* a-In–Ga–Zn–O with cation ratio In:Ga:Zn = 4:2:3, O atom (bonded to 1 In, 1 Ga and 2 Zn at 1.97 to 2.15 Å), quenched structure 2, no defects: LAK on r²SCAN geometries (remark: such values missed their lab check; a learned potential made the glass) quadrupole coupling C_Q of ¹⁷O 3.74 MHz
* a-In–Ga–Zn–O with cation ratio In:Ga:Zn = 1:4:1, O atom (bonded to 4 Ga; 2.50 Å from the defect) at interstitial H (charge +1; as a hydroxyl; nearest metals Ga at 2.4 Å, Ga at 2.6 Å, In at 2.6 Å, Ga at 2.8 Å and Ga at 2.9 Å): LAK on r²SCAN geometries (remark: such values missed their lab check; a learned potential made the glass; includes a lasting rearrangement of the glass; the sign means little, as η is near 1) quadrupole coupling C_Q of ¹⁷O -3.32 MHz
* a-In–Ga–Zn–O with cation ratio In:Ga:Zn = 10:1:1, O atom (bonded to 3 In and 1 Zn; 3.31 Å from the defect) at an O vacancy (charge +2; the missing O was bonded to 4 In; nearest metals In at 2.1 Å, In at 2.4 Å, In at 2.6 Å, In at 2.6 Å and Zn at 3.4 Å): DFT (r2SCAN) (remark: such values missed their lab check; a learned potential made the glass) quadrupole coupling C_Q of ¹⁷O 2.13 MHz, field-gradient asymmetry η 0.56
* amorphous InGaZnO4, O atom (bonded to 1 In, 1 Ga and 2 Zn; 3.35 Å from the defect) at an O vacancy holding one H (charge -1; as H on metal; the missing O was bonded to 1 In, 1 Ga and 1 Zn; nearest metals Ga at 1.8 Å, Zn at 2.1 Å, In at 2.6 Å, Zn at 2.7 Å and Zn at 3.3 Å): DFT (r2SCAN) (remark: such values missed their lab check; a learned potential made the glass; it may ionize in a larger cell; metals trap two of the electrons, and in HSE06 such forms are almost never as stable as charge +1; includes a lasting rearrangement of the glass) quadrupole coupling C_Q of ¹⁷O 2.21 MHz, field-gradient asymmetry η 0.81
* amorphous In-Ga-Zn oxide (In:Ga:Zn = 2:3:1), O atom (bonded to 2 In and 1 Ga; 3.16 Å from the defect) (the higher in coupling of 2 such) at interstitial H (charge +1; as a hydroxyl; nearest metals In at 2.7 Å, In at 2.8 Å, In at 2.9 Å, In at 2.9 Å and In at 3.0 Å): HSE06 on r²SCAN geometries (remark: such values missed their lab check; a learned potential made the glass) quadrupole coupling C_Q of ¹⁷O 6.50 MHz
* amorphous Ga-Zn oxide (Ga:Zn = 5:1), O atom (bonded to 3 Ga; 2.87 Å from the defect) at an O vacancy (charge +2; the missing O was bonded to 3 Ga and 1 Zn; nearest metals Ga at 1.9 Å, Zn at 2.4 Å, Ga at 2.4 Å, Ga at 2.5 Å and Ga at 3.2 Å): LAK on r²SCAN geometries (remark: such values missed their lab check; a learned potential made the glass) quadrupole coupling C_Q of ¹⁷O 4.28 MHz
* a-In–Ga–Zn–O with cation ratio In:Ga:Zn = 3:2:1, O atom (bonded to 2 In and 1 Zn; 3.80 Å from the defect) at an O vacancy holding two H (charge +2; as one H on metal and a hydroxyl; the missing O was bonded to 2 In and 1 Zn; nearest metals In at 1.9 Å, Zn at 2.3 Å, In at 2.6 Å, Ga at 2.9 Å and Ga at 3.3 Å): LAK on r²SCAN geometries (remark: such values missed their lab check; a learned potential made the glass) quadrupole coupling C_Q of ¹⁷O 5.80 MHz
* a-In–Ga–Zn–O with cation ratio In:Ga:Zn = 3:1:2, O atom (bonded to 2 In and 2 Zn; 2.73 Å from the defect) at an O vacancy holding one H (charge +1; as H on metal; the missing O was bonded to 4 In; nearest metals In at 2.0 Å, In at 2.3 Å, In at 2.4 Å, In at 2.4 Å and In at 3.4 Å): HSE06 on r²SCAN geometries (remark: such values missed their lab check; a learned potential made the glass; the structure isn't a minimum in HSE06; includes a lasting rearrangement of the glass) quadrupole coupling C_Q of ¹⁷O -1.73 MHz
* amorphous In-Ga oxide (In:Ga = 1:1), O atom (bonded to 3 In and 1 Ga; 2.70 Å from the defect) at interstitial H (charge +1; as a hydroxyl; nearest metals Ga at 2.4 Å, In at 2.6 Å, Ga at 2.9 Å, In at 3.0 Å and In at 3.2 Å): DFT (r2SCAN) (remark: such values missed their lab check; a learned potential made the glass) quadrupole coupling C_Q of ¹⁷O -3.10 MHz, field-gradient asymmetry η 0.55
* amorphous Ga-Zn oxide (Ga:Zn = 1:1), O atom (bonded to 3 Ga at 1.84 to 1.89 Å), defect-free, quenched sample 2: DFT (r2SCAN) (remark: such values missed their lab check; a learned potential made the glass) quadrupole coupling C_Q of ¹⁷O 6.12 MHz, field-gradient asymmetry η 0.15
* amorphous indium zinc oxide with an atomic In:Zn ratio of 2:1, O atom (bonded to 3 In and 1 Zn at 2.07 to 2.33 Å), quenched structure 2, no defects: HSE06 on r²SCAN geometries (remark: such values missed their lab check; a learned potential made the glass) quadrupole coupling C_Q of ¹⁷O -2.72 MHz
* amorphous indium gallium oxide with an atomic In:Ga ratio of 2:1, O atom (bonded to 3 In and 1 Ga; 2.72 Å from the defect) at interstitial H (charge -1; as H on metal; nearest metals In at 1.9 Å, In at 2.0 Å, In at 2.4 Å, Ga at 2.7 Å and Ga at 3.2 Å): DFT (r2SCAN) (remark: such values missed their lab check; a learned potential made the glass; usually not the lowest form at this charge) quadrupole coupling C_Q of ¹⁷O -3.49 MHz, field-gradient asymmetry η 0.59